Simulation summary

Calculations on an As substitutional on Ge (As_Ge) (next to 1 Si and 3 Sn) in Sn7Ge2Si5 (#160) (substituted fraction x = 1/6) with PET-OMat-S (machine-learned potential) yield an energy of substitution of 0.07 eV. With DFT (PBEsol), we obtain for Al substituting for Sn (site 2 of 2) in SnSi3 (P3m1) (1 in 8) an energy of substitution of -0.06 eV.